a Ga dangling bond (backed by three N) with added Cl near the interface of Al2O3 on Al0.25Ga0.75N(0001) (0.8 Å into the Al0.25Ga0.75N from interface 1, the Ga face, (0001), of Al0.25Ga0.75N against Al2O3) was studied in HSE06 hybrid DFT (remark: one site in one model), where its net spin moment (charge state 0) equals 0.00 μB, its length of the Cl atom's shortest bond, to Ga (charge state 0) equals 2.175 Å and its intrinsic atomic orbital (IAO) charge of the Cl atom (charge state 0) equals -0.19 e. Within HSE06 hybrid DFT, substitutional P on the Se site in freestanding GaSe monolayer (remark: such sites, shapes and spins missed their lab check) is found to have a net spin moment (charge -1) of 0.0 μB, a distance from the P atom to its nearest neighbour, Ga (charge -1) of 2.33 Å and a Bader charge of the P atom (charge -1) of -0.83 e. ruthenium atom replacing tungsten next to a missing selenium atom in a free-standing 2H-WSe₂ monolayer was studied in HSE06 hybrid DFT (remark: such sites, shapes and spins missed their lab check), where its net spin moment (charge -1) equals 1 μB, its distance from the Ru atom to its nearest neighbour, Se (charge -1) equals 2.41 Å and its Bader charge of the Ru atom (charge -1) equals 0.19 e. Within HSE06 hybrid DFT, a Si dangling bond (backed by two Si and one O) near the interface of SiO2 on Si(001) under 1.5% biaxial compression (0.8 Å into the Si from interface 2) (remark: one site in one model) is found to have a net spin moment (charge state +1) of 0.00 μB, a length of the Si atom's shortest bond, to O (charge state +1) of 1.59 Å and an intrinsic atomic orbital (IAO) charge of the Si atom (charge state +1) of 0.90 e. Within HSE06 hybrid DFT, near-interface N vacancy in Si₃N₄/Si(001) (4.3 Å into the amorphous Si3N4 from interface 2, at a site bonded to 3 Si) (remark: one site in one model) is found to have a net spin moment (charge state +1) of 0.00 μB and a shortest distance across the vacancy, Si-Si (charge state +1) of 2.58 Å. Within HSE06 hybrid DFT, interstitial H near the interfaces of SiO₂ on 4H-SiC(0001) and (000-1) (1.2 Å into the amorphous SiO2 from interface 1, the Si face, (0001), of 4H-SiC against SiO2, bonded to 1 C at charge +2, bonded to 1 Si at charge -1) (remark: one site in one model) is found to have a net spin moment (charge state +2) of 1 μB, a length of the H atom's shortest bond, to C (charge state +2) of 1.084 Å, an intrinsic atomic orbital (IAO) charge of the H atom (charge state +2) of 0.21 e and a largest Hirshfeld spin of one atom, on C (charge state +2) of 0.69 μB. germanium on the zinc site with added hydrogen near the interface of a-Al₂O₃ on a-InGaZn₄O₇ (2.3 Å into the amorphous InGaZn4O7 from interface 1) was studied in HSE06 hybrid DFT (remark: one site in one model), where its net spin moment (charge state +1) equals 0.00 μB. V_O + N near the interface of a-Al₂O₃ on a-InGa₃Zn₂O₈ (0.3 Å into the amorphous InGa3Zn2O8 from interface 1) was studied in HSE06 hybrid DFT (remark: one site in one model), where its net spin moment (charge state +4) equals 1 μB, its length of the N atom's shortest bond, to O (charge state +4) equals 1.132 Å, its intrinsic atomic orbital (IAO) charge of the N atom (charge state +4) equals 0.06 e and its largest Hirshfeld spin of one atom, on N (charge state +4) equals 0.47 μB. Within HSE06 hybrid DFT, a silicon dangling bond with two silicon back bonds and one oxygen back bond near the interface of aluminum-doped HfO₂ on SiO₂/Si(001) (0.5 Å into the Si from interface 4, the lower (001) face of Si against SiO2) (remark: one site in one model) is found to have a net spin moment (charge state +1) of 0.00 μB, a length of the Si atom's shortest bond, to O (charge state +1) of 1.604 Å and an intrinsic atomic orbital (IAO) charge of the Si atom (charge state +1) of 0.85 e. Within HSE06 hybrid DFT, Ge_2Si≡Ge• near SiO₂ on relaxed Si₀.₂₅Ge₀.₇₅(001) (0.5 Å into the Si0.25Ge0.75 from interface 2) (remark: one site in one model) is found to have a net spin moment (charge state +1) of 0.00 μB, a length of the Ge atom's shortest bond, to Si (charge state +1) of 2.347 Å and an intrinsic atomic orbital (IAO) charge of the Ge atom (charge state +1) of 0.22 e. Within HSE06 hybrid DFT, Pt adatom on a freestanding 1T-phase HfS₂ monolayer (remark: such sites, shapes and spins missed their lab check) is found to have a net spin moment (charge -1) of 1 μB, a distance from the Pt atom to its nearest neighbour, S (charge -1) of 2.34 Å, a height of the Pt atom above the sheet's outer atomic plane (charge -1) of 0.50 Å, a Bader charge of the Pt atom (charge -1) of -0.29 e, a net spin moment (charge -2) of 0.0 μB and a distance from the Pt atom to its nearest neighbour, S (charge -2) of 2.35 Å. Within HSE06 hybrid DFT, H_i near the a-HfO₂/a-InGa₃Zn₂O₈ interface (0.6 Å into the amorphous InGa3Zn2O8 from interface 2, bonded to 1 O at charge +1, bonded to 1 Ga + 1 Hf at charge -1) (remark: one site in one model) is found to have a net spin moment (charge state +1) of 0.00 μB, a length of the H atom's shortest bond, to O (charge state +1) of 1.025 Å and an intrinsic atomic orbital (IAO) charge of the H atom (charge state +1) of 0.36 e. V_O + F near the interface of a-SiO₂ on a-InGaZnO₄ (5.6 Å into the amorphous SiO2 from interface 1) was studied in HSE06 hybrid DFT (remark: one site in one model), where its net spin moment (charge state +1) equals 0.00 μB, its length of the F atom's shortest bond, to Si (charge state +1) equals 1.566 Å and its intrinsic atomic orbital (IAO) charge of the F atom (charge state +1) equals -0.53 e. Within HSE06 hybrid DFT, Sn on Se's site in free-standing monolayer 1T-PtSe2 (remark: the spin is unsure; such sites, shapes and spins missed their lab check) is found to have a net spin moment (charge 0) of 0.0 μB. Within HSE06 hybrid DFT, V_O + N near the interface of a-HfO₂ on a-InGaZn₄O₇ (1.0 Å into the amorphous HfO2 from interface 1) (remark: one site in one model) is found to have a net spin moment (charge state 0) of 1 μB, a length of the N atom's shortest bond, to Zn (charge state 0) of 1.916 Å, an intrinsic atomic orbital (IAO) charge of the N atom (charge state 0) of -0.86 e and a largest Hirshfeld spin of one atom, on N (charge state 0) of 0.74 μB. Within HSE06 hybrid DFT, interstitial C inside the layer of free-standing monolayer InSe (remark: the same atoms are lower as another defect; such sites, shapes and spins missed their lab check) is found to have a net spin moment (charge 0) of 0.0 μB, a distance from the C atom to its nearest neighbour, Se (charge 0) of 2.00 Å, a Bader charge of the C atom (charge 0) of -1.15 e, a net spin moment (charge -1) of 1 μB, a distance from the C atom to its nearest neighbour, In (charge -1) of 2.13 Å and a Bader charge of the C atom (charge -1) of -1.19 e. Al adatom on a freestanding 1T-phase ZrSe₂ monolayer was studied in HSE06 hybrid DFT (remark: such sites, shapes and spins missed their lab check), where its net spin moment (charge +2) equals 1 μB, its distance from the Al atom to its nearest neighbour, Se (charge +2) equals 2.43 Å, its height of the Al atom above the sheet's outer atomic plane (charge +2) equals 1.15 Å, its Bader charge of the Al atom (charge +2) equals 1.64 e, its net spin moment (charge +1) equals 0.0 μB and its distance from the Al atom to its nearest neighbour, Se (charge +1) equals 2.73 Å. an N dangling bond (backed by two Si) with added H near the interface of SiO2 on Si3N4 (model 2) (1.2 Å into the amorphous Si3N4 from interface 2) was studied in HSE06 hybrid DFT (remark: one site in one model), where its net spin moment (charge state 0) equals 0.00 μB. near-interface N vacancy in Al₂O₃/GaN(0001) (6.2 Å into the GaN from interface 2, the N face, (000-1), of GaN against Al2O3, at a site bonded to 4 Ga) was studied in HSE06 hybrid DFT (remark: one site in one model), where its net spin moment (charge state +1) equals 0.00 μB and its shortest distance across the vacancy, Ga-Ga (charge state +1) equals 3.17 Å. near-interfacial V_O in an amorphous Al₂O₃/InGaZnO₄ bilayer, both layers amorphous (3.9 Å into the amorphous InGaZnO4 from interface 2, at a site bonded to 3 Ga + 1 Zn) was studied in HSE06 hybrid DFT (remark: one site in one model), where its net spin moment (charge state +2) equals 0.00 μB and its shortest distance across the vacancy, Ga-Zn (charge state +2) equals 2.80 Å. a lone NO molecule on a substrate-free, pristine SiO₂ sheet with the hexagonal bilayer structure (in its physisorption well on the way out) was studied in rev-vdW-DF2 on r2SCAN+rVV10 geometries, where its net spin moment equals 1 μB. Within HSE06 hybrid DFT, a Si dangling bond (backed by three Si) with added F near the interface of Si2N2O on Si(001) (1.0 Å into the Si from interface 2) (remark: one site in one model) is found to have a net spin moment (charge state 0) of 0.00 μB, a length of the F atom's shortest bond, to Si (charge state 0) of 1.61 Å and an intrinsic atomic orbital (IAO) charge of the F atom (charge state 0) of -0.53 e. Within HSE06 hybrid DFT, V_O + 2H near the interface of a-Al₂O₃ on bixbyite In₂O₃(001) (7.3 Å into the bixbyite In2O3 from interface 1) (remark: one site in one model) is found to have a net spin moment (charge state +2) of 0.00 μB. V_O + N near the interface of a-HfO₂ on a-In₂O₃ (0.0 Å into the amorphous HfO2 from interface 1) was studied in HSE06 hybrid DFT (remark: one site in one model), where its net spin moment (charge state +2) equals 1 μB, its length of the N atom's shortest bond, to O (charge state +2) equals 1.342 Å, its intrinsic atomic orbital (IAO) charge of the N atom (charge state +2) equals -0.30 e and its largest Hirshfeld spin of one atom, on N (charge state +2) equals 0.55 μB.